crystal, space group, case, method, remark, result
Mn₃WO₆, R3̄, -, r2SCAN+U, -, rms displacement along one axis at 0 K (Mn) 0.044 Å; rms displacement along one axis at 0 K (W) 0.029 Å; rms displacement along one axis at 0 K (O) 0.059 Å
CuBeGaSe₃, Cm, -, DFT (r2SCAN), signs depend on the cell's orientation, piezoelectric stress coefficient (e31) 0.02 C/m²; piezoelectric stress coefficient (e32) 0.12 C/m²; piezoelectric stress coefficient (e33) 0.00 C/m²; piezoelectric stress coefficient (e35) -0.04 C/m²
potassium trithioantimonate(III), P2₁3, -, r2SCAN+rVV10, -, highest phonon frequency 346 cm-1; highest longitudinal phonon frequency at gamma 346 cm-1; mean phonon frequency 148 cm-1; Debye temperature of the mean phonon frequency 284 K; widest phonon gap 77 cm-1; zero point energy 27.5 meV/atom
nickel cyanamide, P6₃/mmc, -, DFT (r2SCAN), -, isochoric specific heat at 298 K 0.664 J/(g K)
BiAuOS, C2/m, conduction-band electrons, r2SCAN + SOC, "The undoped crystal's own electrons and holes change the coefficient by 10 μV/K or more up to 10¹⁹ per cm³ at 300 K, up to 10²⁰ at 600 K and up to 10²⁰ at 900 K, and the second set's often at heavier doping and lower temperature too. Those values, of which some even have their sign reversed, hang on the overlap, and on giving electrons and holes the same relaxation time. r2SCAN can close a real gap. HSE06 gives these bands a gap of 0.03 eV", Seebeck coefficient at 900 K (doping 1e+18 per cm³) 45 μV/K; Seebeck coefficient at 900 K (doping 1e+19 per cm³) 40 μV/K; Seebeck coefficient at 900 K (doping 1e+20 per cm³) -13 μV/K
Cs₄Mg₃H₁₀, Cmce, -, DFT (r2SCAN), -, nearest neighbours (Mg–H) 1.89 Å; nearest neighbours (Cs–H) 3.02 Å
Mg₂AsN₃, Cmc2₁, -, DFT (r2SCAN), signs depend on the cell's orientation, electrons' part of the Pockels coefficient (r33) -0.26 pm/V; electrons' part of the Pockels coefficient (r51) 0.49 pm/V; electrons' part of the Pockels coefficient (r42) 0.36 pm/V; electrons' part of the Pockels coefficient (r13) 0.52 pm/V; electrons' part of the Pockels coefficient (r23) 0.38 pm/V
CaPb₃, Pm3̄m, conduction-band electrons, HSE06 + SOC, -, Seebeck coefficient at 300 K (doping 1e+18 per cm³) -13 μV/K; Seebeck coefficient at 300 K (doping 1e+19 per cm³) -13 μV/K; Seebeck coefficient at 300 K (doping 1e+20 per cm³) -14 μV/K; Seebeck coefficient at 300 K (doping 1e+21 per cm³) -33 μV/K
Sr₃Ga₃Ge₂TaO₁₄, P321, -, DFT (r2SCAN), -, rms displacement along one axis at 298 K (Sr) 0.087 Å; rms displacement along one axis at 298 K (Ga) 0.075 Å; rms displacement along one axis at 298 K (Ge) 0.074 Å; rms displacement along one axis at 298 K (Ta) 0.070 Å; rms displacement along one axis at 298 K (O) 0.098 Å
ordered W₀.₅Mo₀.₅S₂, Cmm2, -, DFT (r2SCAN), -, refractive indices for light polarised (along a) 3.725; refractive indices for light polarised (along b) 2.305; refractive indices for light polarised (along c) 3.696
3R-molybdenum(IV) selenide, -, Se 3d5/2 core level, hybrid DFT (HSE06), -, binding energy from the valence band top 53.26 eV
GaPTeSe₃, P1, -, r2SCAN+rVV10 and r2SCAN, -, electron Frohlich coupling 0.756; electron polaron binding 16 meV; electron polaron mass 0.67 m_e; hole Frohlich coupling 0.793; hole polaron binding 17 meV; hole polaron mass 0.68 m_e
ordered In₁.₅Al₀.₅F₃, Fmmm, positive charge carriers (holes), r2SCAN + SOC, "The undoped crystal's own electrons and holes change the coefficient by 10 μV/K or more up to 10¹⁸ per cm³ at 900 K, and the second set's often at heavier doping and lower temperature too. Those values hang on the gap, and on giving electrons and holes the same relaxation time. r2SCAN usually makes a gap too narrow. HSE06 gives these bands a gap of 1.75 eV", Seebeck coefficient at 900 K (doping 1e+18 per cm³) 660 μV/K; Seebeck coefficient at 900 K (doping 1e+19 per cm³) 479 μV/K; Seebeck coefficient at 900 K (doping 1e+20 per cm³) 284 μV/K; Seebeck coefficient at 900 K (doping 1e+21 per cm³) 113 μV/K
tungsten tetrachloride oxide, I4, -, r2SCAN+rVV10, -, mean phonon frequency (W) 165 cm-1; mean phonon frequency (O) 501 cm-1; mean phonon frequency (Cl) 195 cm-1
ZnWF₆, R3̄, -, r2SCAN+U and HSE06, -, strongest infrared line 506 cm-1; strongest infrared line's intensity 1064 km/mol; total infrared intensity 2340 km/mol; highest polar longitudinal frequency 638 cm-1
Ca₃MgO₄, P4/mmm, -, DFT (r2SCAN), has imaginary modes, electronic permittivity 3.47; refractive index 1.86; birefringence 0.009; reflectance below the gap 0.091; electronic polarisability 11.1 Å³ per formula unit; highest polar longitudinal frequency 677 cm-1